Simulation summary

Formula	Symmetry	Theory	Remark	Mean atomic volume [Å³ per atom]
ScTaCl8	P2	PBE+D3(BJ)	doubtful	27